Simulation summary

Q: What does r²SCAN+U give for CuCoScF7 (P-1, #2)?
A: The mean atomic volume is 12.3 Å³ per atom.

Task: estimate the r²SCAN+rVV10 result for ScGe3As5 (P3m1, #156).
Answer: mean atomic volume 22.6 Å³ per atom

Q: What does r2SCAN give for GdCo (I4_1/amd, #141)?
A: The mean atomic volume is 21.5 Å³ per atom.

Q: What does r2SCAN give for Fe2AlC (P6_3/mmc, #194)?
A: The mean atomic volume is 10.5 Å³ per atom.

Q: What does r2SCAN give for BaLaTaVO6 (P1, #1)?
A: The mean atomic volume is 13.2 Å³ per atom.

Task: estimate the r2SCAN result for AgBI4 (I-4, #82).
Answer: mean atomic volume 37.0 Å³ per atom

Q: What does r2SCAN give for In2HfGeTe6 (P3, #143)?
A: The mean atomic volume is 34.1 Å³ per atom.

Q: What does r2SCAN give for Cs4TiF10 (C2)?
A: The mean atomic volume is 21.5 Å³ per atom.

Q: What does r2SCAN give for SrCu4O3 (I4_1/amd, #141)?
A: The mean atomic volume is 13.2 Å³ per atom.

Q: What does r²SCAN+rVV10 give for Sc(AsF6)F2 (P-1, #2)?
A: The mean atomic volume is 15.2 Å³ per atom.

Task: estimate the r²SCAN+rVV10 result for MnFeSe2I (P21/m).
Answer: mean atomic volume 24.9 Å³ per atom

Q: What does HSE06 give for LiInGe2P4 (I-4)?
A: The mean atomic volume is 21.4 Å³ per atom.

Q: What does r2SCAN give for Cu2Zn2O3 (Pca2_1, #29)?
A: The mean atomic volume is 12.0 Å³ per atom.

Q: What does r2SCAN give for Cu2ZnO2 (P1, #1)?
A: The mean atomic volume is 12.3 Å³ per atom.

Q: What does r2SCAN give for V7CrGa4N4 (P-3m1, #164)?
A: The mean atomic volume is 11.6 Å³ per atom.

Task: estimate the r2SCAN result for InMo3N5 (C2/m, #12).
Answer: mean atomic volume 15.2 Å³ per atom